Calculated properties

We ran r2SCAN on tetragonal Fe2B in I4/mcm and found that its magnetic moment enhancement for a volume increase of 1% is 0.83 %. When MnGa3 in P42/mnm is calculated with r2SCAN, the magnetic moment enhancement for a volume increase of 1% is 2.66 %. We ran r2SCAN on Dy3Fe2Si3 in Cmcm (remark: 4f moments left out) and found that its magnetic moment enhancement for a volume increase of 1% is 1.12 %. When Fe4AlGe in C2/m is calculated with r2SCAN, the magnetic moment enhancement for a volume increase of 1% is 0.68 %.